DFT results

| Compound | Space group | System | Theory | Remark | Result |
|---|---|---|---|---|---|
| wurtzite GaN | No. 186 | nitrogen-site fluorine complexed with a vacancy on the gallium sublattice, charge +2, spin 3/2, about Cs symmetry, nucleus: N with 4 Ga at 1.94 to 1.96 Å, 2.98 Å from the atom with the most spin, mean of 2 alike | PBEsol on HSE06 geometries | a state with opposed spins is lower; the ground state is unsure | isotropic part of the nitrogen-14 hyperfine tensor 1.32 MHz; ¹⁴N anisotropic hyperfine constant b (A∥ = a + 2b) 1.13 MHz; ¹⁴N nuclear quadrupole coupling constant 0.25 MHz; ∫(ρ↑ − ρ↓) dV over the atom's Voronoi cell 0.069 electrons |
| Al₈Mo₃ | No. 12 | structure optimized with r2SCAN, axes chosen so that c > a > b | r2SCAN + SOC + Boltzmann transport with a constant mean free path | not checked against measurements; its Fermi surface is small, so slight doping could change this greatly; it has a gap, or nearly one, in some functional, so may be no metal | orbital magnetoresistance with the field perpendicular to the current (three-axis average, field × mean free path = 100 T nm) 3.6 %; orbital magnetoresistance with the field perpendicular to the current (three-axis average, field × mean free path = 1000 T nm) 190 %; three-axis-averaged longitudinal orbital magnetoresistance at Bλ = 100 T·nm 0.58 %; three-axis-averaged longitudinal orbital magnetoresistance at Bλ = 1000 T·nm 4.9 % |
| low-density a-InGaZnO₄ (ρ = 5.24 g/cm³) | - | In atom (bonded to 5 O; to 4 O without the defect; 2.75 Å from the defect) at interstitial H (charge -1; as a hydroxyl; nearest metals Zn at 2.7 Å, In at 2.8 Å, Ga at 2.8 Å, In at 3.0 Å and Zn at 3.1 Å) | r2SCAN | such values missed their lab check, which had only other elements; a learned potential made the glass; metals trap two of the electrons, and in HSE06 such forms are almost never as stable as charge +1; includes a lasting rearrangement of the glass | ¹¹⁵In C_Q -139 MHz; EFG tensor asymmetry 0.27 |
| polar o-Hf₀.₅Zr₀.₅O₂ with 9.38% of the cations replaced by Ti | - | at zero stress, one Zr₁₅Hf₁₄Ti₃O₆₄ SQS realization, spatially uniform switching, roles of polar and spacer layers exchanged | HSE06 on r2SCAN+rVV10 geometries | not checked against measurements; may be too low, as this method's own top may lie elsewhere; another path to the same state is lower | polarization switching barrier 17.6 meV per formula unit |
| gas-phase ligand exchange MoH2Cp2 + SiH2Cl2 → MoHCp2Cl + SiH3Cl | - | - | ωB97X-D3(BJ) | - | activation entropy at 298 K and 1 bar relative to the separated reactants on the singlet surface -158.5 J/(mol K); ΔZPVE from the separated reactants to the singlet TS 2.8 kJ/mol |
| surface reaction NH₃* + O* ⟶ NH₂* + OH* on the Ni/Si-terminated NiSi(111) slab | - | - | rev-vdW-DF2 | not checked against measurements | ΔrE for separately adsorbed species 0.03 eV |
| the gas-phase reaction In(thd) → In + thd | - | thd: 2,2,6,6-tetramethyl-3,5-heptanedionato | a collision-limit estimate on r2SCAN-D4//PBE0-D3(BJ) | not checked against measurements; spin-orbit coupling is treated only roughly | upper bound on log10(k∞/s⁻¹) at 200 °C -24.2; upper bound on log10(k∞/s⁻¹) at 300 °C -16.9; upper bound on log10(k∞/s⁻¹) at 400 °C -11.7 |
| amorphous GaZnO_x (Ga/Zn = 1/1) | - | O atom (bonded to 2 Ga and 1 Zn; 3.82 Å from the defect) at interstitial H (charge -1; as a hydroxyl; nearest metals Zn at 2.3 Å, Ga at 2.3 Å, Ga at 2.5 Å, Ga at 3.2 Å and Zn at 3.3 Å) | r2SCAN | such values missed their lab check; a learned potential made the glass; it may ionize in a larger cell; metals trap two of the electrons, and in HSE06 such forms are almost never as stable as charge +1; includes a lasting rearrangement of the glass | nuclear quadrupole coupling constant C_Q of ¹⁷O 4.18 MHz; EFG tensor asymmetry 0.82 |
| H₂O₂/Si(100)-p(2×2), clean surface with buckled dimers | - | intact molecule, surface coverage 0.85 nm^-2 | r2SCAN+rVV10 | at best metastable, as a reacted form is lower in r2SCAN+rVV10 | Q_Bader(adsorbate), net -0.16 e; adsorbate-induced shift of the vacuum level -0.15 eV |
| amorphous InGaZnO_x (In/Ga/Zn molar ratio 1/3/2) | - | In atom (bonded to 6 O; 3.92 Å from the defect) at interstitial H (charge +1; as a hydroxyl; nearest metals Ga at 2.5 Å, Zn at 2.7 Å, In at 2.8 Å, Ga at 3.4 Å and Ga at 3.4 Å) | r2SCAN | not checked against measurements; a learned potential made the glass; without the cell's charged background, about 0.2 eV higher per unit of positive charge; with the core hole its sign may differ | In 1s BE shift (initial state only) vs. mean In BE of the defect-free film -0.11 eV; change in the atom's initial-state In 1s binding energy on introducing the defect -0.26 eV |
| amorphous In-Zn oxide (In:Zn = 1:3) | - | O atom (bonded to 1 In and 3 Zn at 1.97 to 2.11 Å), defect-free, quenched sample 1 | LAK on r2SCAN geometries | such values missed their lab check; a learned potential made the glass | nuclear quadrupole coupling constant C_Q of ¹⁷O -2.23 MHz |
| gaseous zirconium tetrabromide (ZrBr4) | - | Zr atom (bonded to 4 Br), isolated gas-phase molecule | PBEsol ΔSCF on r2SCAN+rVV10 geometries | its lab check passed, but lacked some of these elements; less sure for a transition metal in a compound | Zr 3d5/2 binding energy shift relative to Zr bonded to 4 Cl in gas-phase ZrCl₄ -0.55 eV |
| gaseous BiBr | - | - | ωB97M-V//PBE0-D3(BJ) | spin-orbit coupling is treated only roughly | electronic ground-state spin multiplicity 3 |
| clean Ru(0001) surface | - | Pt atom (in C2H6Pt; bonded to 2 C, and to 3 Ru of the surface) of reacted Pt(MeCp)Me3 (split into C2H6Pt (on Ru), C6H7 (on Ru) and CH3 (on Ru)), surface concentration Γ = 0.99 nm⁻² | r2SCAN ΔSCF on r2SCAN+rVV10 geometries | not checked against measurements; other products may be lower; less sure for a transition metal in a compound | core-level Pt 4f7/2 binding-energy shift (relative to Pt bonded to 8 C in gaseous Pt(MeCp)Me3, after adding the adsorbate-free surface's work function) -2.11 eV; initial-state part of the Pt 4f7/2 shift (relative to Pt bonded to 8 C in gaseous Pt(MeCp)Me3, after adding the adsorbate-free surface's work function) 0.71 eV; final-state (screening) part of the Pt 4f7/2 shift (relative to Pt bonded to 8 C in gaseous Pt(MeCp)Me3, after adding the adsorbate-free surface's work function) -2.82 eV |
| two-atom system of uncharged W and Hg in free space | - | lowest-energy state found, with respect to the isolated atoms | scalar-relativistic MP2 | not checked against measurements; lacks spin-orbit coupling, which matters here | interaction energy at a separation of 1.2 Å 132.1 eV; interaction energy at a separation of 1.3 Å 86.29 eV; interaction energy at a separation of 1.4 Å 57.17 eV; interaction energy at a separation of 1.5 Å 38.28 eV; interaction energy at a separation of 1.6 Å 25.56 eV; interaction energy at a separation of 2 Å 4.580 eV |
| gaseous AsEt2 | - | name: diethylarsenic | binary-encounter-Bethe (BEB) theory on Hartree-Fock orbitals with an ωB97M-V threshold | not checked against measurements | peak total electron-impact ionisation cross-section 15.3 Å²; position of the maximum in the electron ionisation cross-section 68 eV |